DFT results

compound  space group  system  functional  remark  result
ordered Hf0.25Ti0.75Si  Pm, No. 6  Nb-for-Ti substitution (site 3 of 3), doped with 16.7% niobium  r2SCAN  -  near-Fermi-level density of states (DOS, window half-width ≈ 0.4 eV) 0.356 states/eV per atom
EuGe2-type CaSi2  P-3m1  Bi substituting for Si, 1 in 18  PBEsol  -  near-Fermi-level density of states (DOS, window half-width ≈ 0.4 eV) 0.233 states/eV per atom
WGe2  I4/mmm  -  PBEsol  -  near-Fermi-level density of states (DOS, window half-width ≈ 0.4 eV) 0.270 states/eV per atom
Li3Ga2  R-3m, No. 166  -  SCAN  -  near-Fermi-level density of states (DOS, window half-width ≈ 0.4 eV) 0.176 states/eV per atom
ordered Ta0.5Nb0.5C  P-6m2, No. 187  -  PBE  -  near-Fermi-level density of states (DOS, window half-width ≈ 0.4 eV) 0.421 states/eV per atom
OsFeNi2B4  Pm, No. 6  -  PBEsol  -  near-Fermi-level density of states (DOS, window half-width ≈ 0.4 eV) 0.427 states/eV per atom
CoNiSi4  Imma  neutral Ni vacancy (site 2 of 2), 24-atom cell  PBEsol  -  near-Fermi-level density of states (DOS, window half-width ≈ 0.4 eV) 0.255 states/eV per atom
TaWS3Se  P3m1, No. 156  Sb-for-S substitution (site 2 of 3), 1/12 substitution  r2SCAN  doubtful  near-Fermi-level density of states (DOS, window half-width ≈ 0.4 eV) 0.431 states/eV per atom
Ir2P (diiridium phosphide)  Fm-3m, No. 225  Te-for-P substitution, 1/8 substitution  r2SCAN  -  near-Fermi-level density of states (DOS, window half-width ≈ 0.4 eV) 0.273 states/eV per atom
La3Al11  C2/m, No. 12  neutral Al vacancy (12-fold site), 28-atom supercell  PBE  -  near-Fermi-level density of states (DOS, window half-width ≈ 0.4 eV) 0.352 states/eV per atom
Pt3Se2Te4  Cm, No. 8  -  r2SCAN  -  near-Fermi-level density of states (DOS, window half-width ≈ 0.4 eV) 0.275 states/eV per atom
half-Heusler MgPtSb  -  -  vdW-DF  -  near-Fermi-level density of states (DOS, window half-width ≈ 0.4 eV) 0.399 states/eV per atom
TaNbC  P3m1  neutral B interstitial, 27-atom cell  PBE  -  near-Fermi-level density of states (DOS, window half-width ≈ 0.4 eV) 0.362 states/eV per atom
C40 niobium digermanide  -  -  r2SCAN  -  near-Fermi-level density of states (DOS, window half-width ≈ 0.4 eV) 0.336 states/eV per atom
CsW2O6  Fd-3m  -  PBE  -  near-Fermi-level density of states (DOS, window half-width ≈ 0.4 eV) 0.500 states/eV per atom
Ge2CSi5  Pm, No. 6  -  GFN1-xTB (tight binding)  -  near-Fermi-level density of states (DOS, window half-width ≈ 0.4 eV) 0.170 states/eV per atom
ordered Hf0.5Zr0.5N  P4/mmm, No. 123  -  PBEsol  -  near-Fermi-level density of states (DOS, window half-width ≈ 0.4 eV) 0.316 states/eV per atom; GH 164.3 GPa; aggregate Young's modulus Y (VRH) 412.5 GPa; energy of mixing ΔE_mix (reference states: ZrN and HfN, both in space group Fm-3m) 2.889 meV/atom; isotropic Poisson ratio (VRH) 0.255; polycrystalline longitudinal elastic wave velocity vl 6.839 km/s
orthorhombic palladium monogermanide  -  -  r2SCAN  -  near-Fermi-level density of states (DOS, window half-width ≈ 0.4 eV) 0.271 states/eV per atom
alpha-iron  -  neutral interstitial H atom, 32-atom supercell  PBEsol  -  near-Fermi-level density of states (DOS, window half-width ≈ 0.4 eV) 0.889 states/eV per atom; spin polarization around the Fermi energy 32.53 %; net spin magnetisation per cell 68.01 μB
ordered Si2.5Ge0.5C2  Cm, No. 8  neutral Si vacancy (next to 3 C), 30-atom supercell  PBE  -  near-Fermi-level density of states (DOS, window half-width ≈ 0.4 eV) 0.085 states/eV per atom
VMo3N4  P-3m1  -  RPBE  -  near-Fermi-level density of states (DOS, window half-width ≈ 0.4 eV) 0.421 states/eV per atom
TaWS4  P-6m2, No. 187  I-for-S substitution (next to 3 Ta), 1/16 substitution  optB86b-vdW  -  near-Fermi-level density of states (DOS, window half-width ≈ 0.4 eV) 0.256 states/eV per atom
Ni2PtPd3Si3  Amm2, No. 38  -  LDA  -  near-Fermi-level density of states (DOS, window half-width ≈ 0.4 eV) 0.256 states/eV per atom
CoRhAl6  P-6m2  Sn substituting for Al (next to 3 Rh), 1 in 24  PBEsol  -  near-Fermi-level density of states (DOS, window half-width ≈ 0.4 eV) 0.270 states/eV per atom
ordered GaSb0.75P0.25  P-43m, No. 215  Cd-for-Ga substitution, 1/16 substitution  LDA  -  near-Fermi-level density of states (DOS, window half-width ≈ 0.4 eV) 0.198 states/eV per atom
Co3NiSi8  Fmmm  Ru substituting for Co (site 2 of 2), 1 in 6  RPBE  -  near-Fermi-level density of states (DOS, window half-width ≈ 0.4 eV) 0.312 states/eV per atom
A15 Nb3Ge  Pm-3n  -  WC  doubtful  near-Fermi-level density of states (DOS, window half-width ≈ 0.4 eV) 1.034 states/eV per atom
Mo6IrCu  P4/mmm, No. 123  -  PBEsol  -  near-Fermi-level density of states (DOS, window half-width ≈ 0.4 eV) 0.842 states/eV per atom
Mg2Cu3Ag  R-3m  neutral Cu-on-Ag antisite, 24-atom cell  LDA  -  near-Fermi-level density of states (DOS, window half-width ≈ 0.4 eV) 0.373 states/eV per atom
ordered AuZn0.5Cd0.5  P2/m, No. 10  -  PBE  -  near-Fermi-level density of states (DOS, window half-width ≈ 0.4 eV) 0.290 states/eV per atom
ZrNb3C4  R-3m, No. 166  P-for-C substitution (next to 3 Nb and 3 Zr), doped with 6.25% phosphorus  LAK  -  near-Fermi-level density of states (DOS, window half-width ≈ 0.4 eV) 0.289 states/eV per atom
WSiC2  P3m1  In substituting for W (site 2 of 2), 25% In  PBEsol  -  near-Fermi-level density of states (DOS, window half-width ≈ 0.4 eV) 0.285 states/eV per atom